Computed values

Task: estimate the optB88-vdW//rev-vdW-DF2 result for *SiH2I2 → *SiHI2 + *H over Mo(321) (remark: the same calculation in rev-vdW-DF2 missed its lab check; it probably has a faster way to split; only an estimate, as no saddle converged; a reactant or product has no intact minimum).
Answer: transition-state energy referenced to the vapor-phase reactant -1.35 eV

Q: What does r2SCAN+rVV10//rev-vdW-DF2 give for *SiH3F → *SiH3 + *F over Ru(0001) (remark: the same calculation in rev-vdW-DF2 missed its lab check; it probably has a faster way to split; only an estimate, as no saddle converged; a reactant or product has no intact minimum)?
A: The transition-state energy referenced to the vapor-phase reactant is -1.83 eV.

Task: estimate the r2SCAN+rVV10//rev-vdW-DF2 result for the reaction O2* → 2 O* on Ir(111) precovered with 1.2 (EtCp) per nm² (1.61 nm² cell) (remark: the same calculation in rev-vdW-DF2 missed its lab check on clean surfaces' barriers; any barrier to entering the layer is left out).
Answer: transition-state energy referenced to the vapor-phase reactant -1.32 eV

Task: estimate the r2SCAN+rVV10//rev-vdW-DF2 result for the reaction Rh(acac)(cod)* → Rh(cyclo[CH2CH2CHCHCH2CHCHCH])(acac)* + H* on Rh(111) precovered with 10.2 Si per nm² (1.57 nm² cell, acac: acetylacetonate, cod: 1,5-cyclooctadiene) (remark: the same calculation in rev-vdW-DF2 missed its lab check on clean surfaces' barriers; the barrier may be far too high, as the path may not begin at the reactant's lowest pose; the surface itself rearranges; only an estimate, as no saddle converged; the slab's lower magnetic state isn't used).
Answer: transition-state energy referenced to the vapor-phase reactant -2.93 eV

Task: estimate the r2SCAN+rVV10//rev-vdW-DF2 result for the reaction AlH(CH3)2* → AlH(CH3)* + CH3* on Al-terminated θ-CuAl2(001) precovered with 2.2 acac per nm² (1.83 nm² cell, acac: acetylacetonate) (remark: the same calculation in rev-vdW-DF2 missed its lab check on clean surfaces' barriers; the layer has a lower arrangement that the search missed; the surface itself rearranges; counts from the reactant's rearranged layer).
Answer: transition-state energy referenced to the vapor-phase reactant -1.60 eV